DFT results

crystal; case; theory; remark; increase in resistance-area product over the clean boundary [fΩ m²]; resistance-area product [fΩ m²]; average probability of electron reflection [%]; Landauer conductance divided by cross-sectional area [×10¹⁵ S/m²]
hcp Ru (11-21)[1-100] symmetrical tilt grain boundary containing Mg; sitting substitutionally on Ru positions, solute excess counted as 1.19 solute atoms per nm²; PBEsol + Landauer transport; "the same calculation in r2SCAN missed its lab check on pure metals' clean boundaries; may not be converged"; 0.109; 0.507; 44.1; 0.8713